ordered BeTe0.75Se0.25 (space group P-43m), temperature: 300, mass of: Be, mass: 24.3 by Boltzmann equation in r2SCAN+rVV10, with Be's mass set to 24.3 → orientation-averaged phonon thermal conductivity at 300 K from the Boltzmann transport equation using r²SCAN and a modified mass for one element 42.82 W m-1 K-1, largest eigenvalue of κ_lat (r2SCAN, phonon BTE, T = 300 K, one element's mass altered) 42.82 W m-1 K-1, smallest principal component of the lattice thermal conductivity tensor at 300 K from the Boltzmann transport equation with r²SCAN and a modified mass for one element 42.82 W m-1 K-1, ratio of maximum to minimum directional lattice thermal conductivity at 300 K from the Boltzmann transport equation with r2SCAN and an altered atomic mass for one element 1.00, r2SCAN BTE isotope-pure κph at T = 300 K, averaged over directions, with one element assigned a different mass 53.13 W m-1 K-1, r²SCAN BTE mode-averaged phonon linewidth normalized by frequency at 300 K with mass substitution on one element 0.30 %
SrLa2Te4 (space group I-42d), temperature: 300, mass of: Te, mass: 19.0 by Boltzmann equation in r2SCAN, with Te's mass set to 19 → orientation-averaged phonon thermal conductivity at 300 K from the Boltzmann transport equation using r²SCAN and a modified mass for one element 1.41 W m-1 K-1, largest eigenvalue of κ_lat (r2SCAN, phonon BTE, T = 300 K, one element's mass altered) 1.43 W m-1 K-1, smallest principal component of the lattice thermal conductivity tensor at 300 K from the Boltzmann transport equation with r²SCAN and a modified mass for one element 1.36 W m-1 K-1, ratio of maximum to minimum directional lattice thermal conductivity at 300 K from the Boltzmann transport equation with r2SCAN and an altered atomic mass for one element 1.05, r2SCAN BTE isotope-pure κph at T = 300 K, averaged over directions, with one element assigned a different mass 1.41 W m-1 K-1, r²SCAN BTE mode-averaged phonon linewidth normalized by frequency at 300 K with mass substitution on one element 3.14 %